Calculated properties

Sc₂MoO₆ [No. 150], element: O by r2SCAN, harmonic -> RMS displacement of O along one axis at 298 K (r2SCAN) 0.079 Å